DFT results

Compound & Space group & Functional & Result \\
\hline
Ba2MnAlN3 & P-1 & r2SCAN meta-GGA & calculated minimum direct energy gap 0.90 eV \\
Y3NTe3 & Imm2 & HSE06 hybrid DFT & calculated minimum direct energy gap 2.03 eV; bandgap calculated with spin–orbit coupling (SOC) 1.56 eV \\